Simulation summary

1. gaseous InH3(NHMe2), name: (dimethylamine)trihydridoindium: binary-encounter-Bethe (BEB) theory on G0W0 levels//ωB97X-D3(BJ) (remark: not checked against measurements) total EI cross section (70 eV) 14.4 Å², total EI cross section (100 eV) 14.0 Å², total EI cross section (200 eV) 11.2 Å², total EI cross section (500 eV) 6.72 Å², total EI cross section (1000 eV) 4.12 Å²
2. gaseous IrF(NH2), name: amidofluoroiridium: binary-encounter-Bethe (BEB) theory on G0W0 levels//ωB97X-D3(BJ) (remark: not checked against measurements; a ground state's spin is unsure) total EI cross section (70 eV) 10.6 Å², total EI cross section (100 eV) 10.5 Å², total EI cross section (200 eV) 8.71 Å², total EI cross section (500 eV) 5.33 Å², total EI cross section (1000 eV) 3.28 Å²
3. gaseous MoF3(NH2), name: amidotrifluoromolybdenum: binary-encounter-Bethe (BEB) theory on G0W0 levels//ωB97X-D3(BJ) (remark: not checked against measurements) total EI cross section (70 eV) 10.6 Å², total EI cross section (100 eV) 11.0 Å², total EI cross section (200 eV) 9.71 Å², total EI cross section (500 eV) 6.21 Å², total EI cross section (1000 eV) 3.90 Å²
4. gaseous PtI, name: platinum monoiodide: binary-encounter-Bethe (BEB) theory on G0W0 levels//ωB97X-D3(BJ) (remark: not checked against measurements) total EI cross section (70 eV) 13.2 Å², total EI cross section (100 eV) 12.5 Å², total EI cross section (200 eV) 9.56 Å², total EI cross section (500 eV) 5.49 Å², total EI cross section (1000 eV) 3.30 Å²
5. gaseous PdCpF, name: (cyclopentadienyl)fluoropalladium: binary-encounter-Bethe (BEB) theory on G0W0 levels//ωB97X-D3(BJ) (remark: not checked against measurements; a ground state's spin is unsure) total EI cross section (70 eV) 18.5 Å², total EI cross section (100 eV) 18.4 Å², total EI cross section (200 eV) 15.3 Å², total EI cross section (500 eV) 9.31 Å², total EI cross section (1000 eV) 5.73 Å²
6. gaseous Zr(SiH3)(OMe)3, name: trimethoxo(silyl)zirconium: binary-encounter-Bethe (BEB) theory on G0W0 levels//ωB97X-D3(BJ) (remark: not checked against measurements) total EI cross section (70 eV) 24.4 Å², total EI cross section (100 eV) 23.7 Å², total EI cross section (200 eV) 18.9 Å², total EI cross section (500 eV) 11.2 Å², total EI cross section (1000 eV) 6.79 Å²
7. gaseous Re(OH)4, name: tetrahydroxorhenium: binary-encounter-Bethe (BEB) theory on G0W0 levels//ωB97X-D3(BJ) (remark: not checked against measurements) total EI cross section (70 eV) 13.8 Å², total EI cross section (100 eV) 13.9 Å², total EI cross section (200 eV) 11.7 Å², total EI cross section (500 eV) 7.20 Å², total EI cross section (1000 eV) 4.45 Å²
8. gaseous Si(OH)3, name: trihydroxosilicon: binary-encounter-Bethe (BEB) theory on G0W0 levels//ωB97X-D3(BJ) (remark: not checked against measurements) total EI cross section (70 eV) 8.73 Å², total EI cross section (100 eV) 8.79 Å², total EI cross section (200 eV) 7.37 Å², total EI cross section (500 eV) 4.52 Å², total EI cross section (1000 eV) 2.79 Å²
9. gaseous PbI2, name: lead diiodide: binary-encounter-Bethe (BEB) theory on G0W0 levels//ωB97X-D3(BJ) (remark: not checked against measurements; too low, as an outer core shell is left out) total EI cross section (70 eV) 15.8 Å², total EI cross section (100 eV) 14.2 Å², total EI cross section (200 eV) 9.97 Å², total EI cross section (500 eV) 5.34 Å², total EI cross section (1000 eV) 3.11 Å²
10. gaseous AlH(NCO), name: hydrido(isocyanato)aluminium: binary-encounter-Bethe (BEB) theory on G0W0 levels//ωB97X-D3(BJ) (remark: not checked against measurements) total EI cross section (70 eV) 8.22 Å², total EI cross section (100 eV) 7.99 Å², total EI cross section (200 eV) 6.37 Å², total EI cross section (500 eV) 3.77 Å², total EI cross section (1000 eV) 2.30 Å²
11. gaseous BEt, name: ethylboron: binary-encounter-Bethe (BEB) theory on G0W0 levels//ωB97X-D3(BJ) (remark: not checked against measurements) total EI cross section (70 eV) 8.15 Å², total EI cross section (100 eV) 7.80 Å², total EI cross section (200 eV) 6.03 Å², total EI cross section (500 eV) 3.46 Å², total EI cross section (1000 eV) 2.08 Å²
12. gaseous IrMeF, name: fluoro(methyl)iridium: binary-encounter-Bethe (BEB) theory on G0W0 levels//ωB97X-D3(BJ) (remark: not checked against measurements; a ground state's spin is unsure) total EI cross section (70 eV) 11.1 Å², total EI cross section (100 eV) 11.0 Å², total EI cross section (200 eV) 9.04 Å², total EI cross section (500 eV) 5.50 Å², total EI cross section (1000 eV) 3.38 Å²
13. gaseous SnMe(OMe)2, name: dimethoxo(methyl)tin: binary-encounter-Bethe (BEB) theory on G0W0 levels//ωB97X-D3(BJ) (remark: not checked against measurements) total EI cross section (70 eV) 17.2 Å², total EI cross section (100 eV) 16.8 Å², total EI cross section (200 eV) 13.4 Å², total EI cross section (500 eV) 7.87 Å², total EI cross section (1000 eV) 4.77 Å²
14. gaseous AlCl2(iPr-amd), name: dichloro(N,N'-diisopropylacetamidinato)aluminium: binary-encounter-Bethe (BEB) theory on G0W0 levels//ωB97X-D3(BJ) (remark: not checked against measurements) total EI cross section (70 eV) 35.7 Å², total EI cross section (100 eV) 34.6 Å², total EI cross section (200 eV) 27.1 Å², total EI cross section (500 eV) 15.7 Å², total EI cross section (1000 eV) 9.48 Å²
15. gaseous SeH(OiPr), name: hydrido(isopropoxo)selenium: binary-encounter-Bethe (BEB) theory on G0W0 levels//ωB97X-D3(BJ) (remark: not checked against measurements) total EI cross section (70 eV) 15.0 Å², total EI cross section (100 eV) 14.6 Å², total EI cross section (200 eV) 11.5 Å², total EI cross section (500 eV) 6.67 Å², total EI cross section (1000 eV) 4.03 Å²
16. gaseous MgH(tBu), name: (tert-butyl)hydridomagnesium: binary-encounter-Bethe (BEB) theory on G0W0 levels//ωB97X-D3(BJ) (remark: not checked against measurements) total EI cross section (70 eV) 16.0 Å², total EI cross section (100 eV) 15.1 Å², total EI cross section (200 eV) 11.5 Å², total EI cross section (500 eV) 6.53 Å², total EI cross section (1000 eV) 3.90 Å²
17. gaseous ZrCl3(NiPr2), name: trichloro(diisopropylamido)zirconium: binary-encounter-Bethe (BEB) theory on G0W0 levels//ωB97X-D3(BJ) (remark: not checked against measurements) total EI cross section (70 eV) 33.9 Å², total EI cross section (100 eV) 32.7 Å², total EI cross section (200 eV) 25.7 Å², total EI cross section (500 eV) 14.9 Å², total EI cross section (1000 eV) 8.97 Å²
18. gaseous Zn(SMe)2, name: bis(methanethiolato)zinc: binary-encounter-Bethe (BEB) theory on G0W0 levels//ωB97X-D3(BJ) (remark: not checked against measurements) total EI cross section (70 eV) 17.4 Å², total EI cross section (100 eV) 16.7 Å², total EI cross section (200 eV) 13.2 Å², total EI cross section (500 eV) 7.88 Å², total EI cross section (1000 eV) 4.87 Å²
19. gaseous InCp3, name: tris(cyclopentadienyl)indium: binary-encounter-Bethe (BEB) theory on Hartree-Fock orbitals with an ωB97M-V threshold (remark: not checked against measurements) total EI cross section (70 eV) 36.7 Å², total EI cross section (100 eV) 35.6 Å², total EI cross section (200 eV) 28.3 Å², total EI cross section (500 eV) 16.7 Å², total EI cross section (1000 eV) 10.1 Å²
20. gaseous NsBu2, name: di-sec-butylaminyl radical: binary-encounter-Bethe (BEB) theory on G0W0 levels//ωB97X-D3(BJ) (remark: not checked against measurements) total EI cross section (70 eV) 25.6 Å², total EI cross section (100 eV) 24.9 Å², total EI cross section (200 eV) 19.6 Å², total EI cross section (500 eV) 11.4 Å², total EI cross section (1000 eV) 6.91 Å²
21. gaseous AsOI2, name: diiodooxoarsenic: binary-encounter-Bethe (BEB) theory on G0W0 levels//ωB97X-D3(BJ) (remark: not checked against measurements) total EI cross section (70 eV) 15.6 Å², total EI cross section (100 eV) 14.5 Å², total EI cross section (200 eV) 10.9 Å², total EI cross section (500 eV) 6.11 Å², total EI cross section (1000 eV) 3.63 Å²
22. gaseous RuF(CO), name: carbonylfluororuthenium: binary-encounter-Bethe (BEB) theory on G0W0 levels//ωB97X-D3(BJ) (remark: not checked against measurements) total EI cross section (70 eV) 9.86 Å², total EI cross section (100 eV) 10.0 Å², total EI cross section (200 eV) 8.59 Å², total EI cross section (500 eV) 5.39 Å², total EI cross section (1000 eV) 3.36 Å²
23. gaseous B(NHMe)3, name: tris(methylamino)borane: binary-encounter-Bethe (BEB) theory on G0W0 levels//ωB97X-D3(BJ) (remark: not checked against measurements) total EI cross section (70 eV) 19.2 Å², total EI cross section (100 eV) 18.7 Å², total EI cross section (200 eV) 14.9 Å², total EI cross section (500 eV) 8.72 Å², total EI cross section (1000 eV) 5.28 Å²
24. gaseous Mo(CO)5(N2), name: pentacarbonyl(dinitrogen)molybdenum: binary-encounter-Bethe (BEB) theory on G0W0 levels//ωB97X-D3(BJ) (remark: not checked against measurements) total EI cross section (70 eV) 23.5 Å², total EI cross section (100 eV) 23.7 Å², total EI cross section (200 eV) 20.0 Å², total EI cross section (500 eV) 12.3 Å², total EI cross section (1000 eV) 7.60 Å²
25. gaseous WCl3(OH), name: trichloro(hydroxo)tungsten: binary-encounter-Bethe (BEB) theory on G0W0 levels//ωB97X-D3(BJ) (remark: not checked against measurements) total EI cross section (70 eV) 17.4 Å², total EI cross section (100 eV) 16.8 Å², total EI cross section (200 eV) 13.2 Å², total EI cross section (500 eV) 7.72 Å², total EI cross section (1000 eV) 4.66 Å²
26. gaseous Hf(vinyl)(NMe2)3, name: tris(dimethylamido)(vinyl)hafnium: binary-encounter-Bethe (BEB) theory on G0W0 levels//ωB97X-D3(BJ) (remark: not checked against measurements) total EI cross section (70 eV) 37.2 Å², total EI cross section (100 eV) 35.9 Å², total EI cross section (200 eV) 28.2 Å², total EI cross section (500 eV) 16.4 Å², total EI cross section (1000 eV) 9.92 Å²
27. gaseous La(SH)3, name: tris(sulfanyl)lanthanum: binary-encounter-Bethe (BEB) theory on G0W0 levels//ωB97X-D3(BJ) (remark: not checked against measurements) total EI cross section (70 eV) 19.2 Å², total EI cross section (100 eV) 17.7 Å², total EI cross section (200 eV) 13.1 Å², total EI cross section (500 eV) 7.27 Å², total EI cross section (1000 eV) 4.31 Å²
28. gaseous AlH3(py), name: trihydrido(pyridine)aluminium: binary-encounter-Bethe (BEB) theory on G0W0 levels//ωB97X-D3(BJ) (remark: not checked against measurements) total EI cross section (70 eV) 17.2 Å², total EI cross section (100 eV) 16.4 Å², total EI cross section (200 eV) 12.8 Å², total EI cross section (500 eV) 7.38 Å², total EI cross section (1000 eV) 4.45 Å²
29. gaseous ReOF2, name: difluorooxorhenium: binary-encounter-Bethe (BEB) theory on G0W0 levels//ωB97X-D3(BJ) (remark: not checked against measurements) total EI cross section (70 eV) 8.39 Å², total EI cross section (100 eV) 8.66 Å², total EI cross section (200 eV) 7.59 Å², total EI cross section (500 eV) 4.86 Å², total EI cross section (1000 eV) 3.05 Å²
30. gaseous SnHI, name: hydridoiodotin: binary-encounter-Bethe (BEB) theory on G0W0 levels//ωB97X-D3(BJ) (remark: not checked against measurements) total EI cross section (70 eV) 10.7 Å², total EI cross section (100 eV) 9.56 Å², total EI cross section (200 eV) 6.72 Å², total EI cross section (500 eV) 3.59 Å², total EI cross section (1000 eV) 2.09 Å²
31. gaseous 1,3,5-C6H3F3, name: 1,3,5-trifluorobenzene: binary-encounter-Bethe (BEB) theory on G0W0 levels//ωB97X-D3(BJ) (remark: not checked against measurements) total EI cross section (70 eV) 14.4 Å², total EI cross section (100 eV) 14.7 Å², total EI cross section (200 eV) 12.6 Å², total EI cross section (500 eV) 7.86 Å², total EI cross section (1000 eV) 4.89 Å²
32. gaseous Co(SiCl3)(CO), name: carbonyl(trichlorosilyl)cobalt: binary-encounter-Bethe (BEB) theory on G0W0 levels//ωB97X-D3(BJ) (remark: not checked against measurements) total EI cross section (70 eV) 20.3 Å², total EI cross section (100 eV) 19.8 Å², total EI cross section (200 eV) 16.0 Å², total EI cross section (500 eV) 9.73 Å², total EI cross section (1000 eV) 6.00 Å²